Simulation summary

According to r2SCAN+rVV10, the tetragonal ZrSiS(001)/cubic PbS(110) interface (remark: this method failed a lab check: work of separation) has a work of interfacial separation of 0.35 J m-2.

At the r2SCAN+rVV10 level, the brownmillerite-type Ca2Al2O5(010)/rhombohedral MgTiO3(10-14) interface shows a work of interfacial separation of 2.36 J m-2, a shortest film–substrate distance of 1.83 Å and a dipole potential step across the interface of 0.67 eV.